According to DFT-r2SCAN, Ag migration by the vacancy mechanism in Ru2Al3 in I4/mmm (on Al's site, paired with a vacancy of Al) has a Bader charge of Ag (in the lowest state) of -0.70 e, a magnetic moment of Ag (in the lowest state) of 0 μB, a relaxation volume (in the lowest state) of -3.3 Å³, a shortest Ag-Al distance (in the lowest state) of 2.55 Å and a shortest Ag-Ru distance (in the lowest state) of 2.68 Å.

According to DFT-r2SCAN, an extra Ag atom in amorphous Ta2O5 (charge -1, mean over cells' lowest sites) (remark: a learned potential made the glass; charge or spin leaves the guest in some cells) has a Bader charge of Ag of 0.23 e and a net spin moment of 0.0 μB.

According to DFT-r2SCAN, a single interstitial Ag atom in a-AlN (total charge +1, sample mean over the set of cells) (remark: a learned potential made the glass) has a Bader charge of Ag (at the start of migration) of 0.30 e, a net spin moment (at the start of migration) of 0.0 μB, a distance from Ag to its nearest atom (at the start of migration) of 2.22 Å and a strain energy of the glass (at the start of migration) of 0.63 eV.

According to DFT-r2SCAN, an extra Ag atom in amorphous Ni50Zr50 (relaxed from the largest voids, mean over sites) (remark: a learned potential made the glass) has a Bader charge of Ag (at the easiest hop's saddle) of -0.92 e, a Bader volume of Ag (at the easiest hop's saddle) of 21.1 Å³, a magnetic moment of Ag (at the easiest hop's saddle) of 0 μB and a distance from Ag to its nearest atom (at the easiest hop's saddle) of 2.55 Å.

At the DFT-r2SCAN level, Ag migration by the interstitial mechanism in IrSi in Pnma (axes b < a < c) shows a Bader charge of Ag (at the transition state) of -0.59 e, a magnetic moment of Ag (at the transition state) of 0 μB, a relaxation volume (at the transition state) of 21.7 Å³, a shortest Ag-Si distance (at the transition state) of 2.28 Å and a shortest Ag-Ir distance (at the transition state) of 2.60 Å.

According to r2SCAN on r2SCAN+rVV10 geometries, a surface Ag atom (bonded to 9 Ag, and to N of the adsorbate; level with the adsorbate-free surface's top heavy atom; one of 2 alike) beside the adsorbed product of the step N2H4 → NHNH2* + H* (N2H4 dissociates at a bond to H) on clean Ag(111) surface (θ = 0.87 nm⁻²) (remark: the product may have lower forms) has a Bader charge of Ag (ground state) of 0.14 e and a Bader charge of Ag (with the core hole, counting its charge) of 0.57 e.

According to DFT-r2SCAN, the silver interstitial in 4H-SiC (4H polytype, charge +1, atom: Ag with 6 C at 2.11 to 2.52 Å and 6 Si at 2.26 to 2.45 Å, part of the defect) has a Bader charge of Ag (ground state) of 0.07 e.